## solid C4H11ClSi (SMILES C[Si](C)(C)CCl), molecular crystal, space group Pna21, 4 formula units per primitive cell
rev-vdW-DF2 results
density: 1.142 g/cm³
shortest lattice constant: 6.285 Å
middle lattice constant: 8.301 Å
longest lattice constant: 13.674 Å
lowest optical phonon wavenumber at Γ: 31 cm-1

## Ni2Al3 (space group P-3m1), randomly placed Ni vacancies, 6.0 per 100 lattice sites, or 15% of the Ni sites
PBEsol results
density: 4.50 g/cm³
volume change from the perfect crystal with as many sites (uncertain by 0.5 points or more): -1.0 %

## wurtzite-type AlN with magnesium substituted on 16.7% and titanium on 16.7% of the cation sites, (0001)-oriented film at +2% biaxial strain, single Al₃₂Mg₈Ti₈N₄₈ special quasirandom structure
r²SCAN+rVV10 results
density: 3.263 g/cm³
effective polar phonon frequency (perpendicular to c): 603 cm-1
effective polar phonon frequency (along c): 512 cm-1

## ZrO₂ (polar orthorhombic Pca2₁) doped with Mg on 3.12% of the cation sublattice and charge-balanced by vacancies on 1.56% of O sites, (111)-oriented film at -2% biaxial strain, single Zr₃₁MgO₆₃ special quasirandom structure
r²SCAN+rVV10 results
density: 6.038 g/cm³
effective polar phonon frequency: 313 cm-1

## ZrO₂ (polar orthorhombic Pca2₁) doped with Zn on 3.12% of the cation sublattice and charge-balanced by vacancies on 1.56% of O sites, zero external stress, random alloy modelled by one Zr₃₁ZnO₆₃ SQS
r²SCAN+rVV10 results
density: 5.970 g/cm³
effective polar phonon frequency: 302 cm-1

## La,Gd-codoped polar orthorhombic (Pca2_1) ZrO₂ with La on 6.25% and Gd on 6.25% of the cation sites and compensating vacancies on 3.12% of the O sites, zero external stress, random alloy modelled by one Zr₂₈La₂Gd₂O₆₂ SQS
r²SCAN+rVV10 results
remark: the polar phase is strongly distorted
density: 6.142 g/cm³
effective polar phonon frequency: 258 cm-1

## monoclinic (P21/c) HfO2 with Ca on 3.12% of the cation sites and compensating vacancies on 1.56% of the O sites, clamped to the polar phase's (001) plane at -2% biaxial strain, in its own lowest orientation, one quasi-random Hf31CaO63 cell
r²SCAN+rVV10 results
density: 10.224 g/cm³
effective polar phonon frequency: 362 cm-1

## TiC (space group Fm3̄m), randomly distributed Cl_C substitutional defects, 6% of C sites, equivalent to 2.9 per 100 total lattice sites
PBEsol results
density: 4.98 g/cm³
volume change from the perfect crystal with as many sites (uncertain by 0.5 points or more): 3.0 %

## TaC (space group Fm3̄m), randomly distributed S_C substitutional defects, 24% of C sites, equivalent to 12.0 per 100 total lattice sites
PBEsol results
density: 13.5 g/cm³
volume change from the perfect crystal with as many sites (uncertain by 0.5 points or more): 11.0 %

## Y,Si-codoped m-HfO₂ (P21/c), 6.25% Y and 3.12% Si per cation site, compensating V_O on 1.56% of O sites, zero external stress, random alloy modelled by one Hf₂₉Y₂SiO₆₃ SQS
r²SCAN+rVV10 results
density: 9.565 g/cm³
effective polar phonon frequency: 341 cm-1

## polar orthorhombic (Pca21) HfO2 with Gd on 3.12% of the cation sites and F on 1.56% of the anion sites, stress-free, one quasi-random Hf31GdO63F cell
r²SCAN+rVV10 results
density: 10.450 g/cm³
effective polar phonon frequency: 308 cm-1

## polar orthorhombic (Pca21) ZrO2 with La on 6.25% of the cation sites and compensating vacancies on 1.56% of the O sites, (001) film at -1% biaxial strain, one quasi-random Zr30La2O63 cell
r²SCAN+rVV10 results
density: 6.120 g/cm³
effective polar phonon frequency: 299 cm-1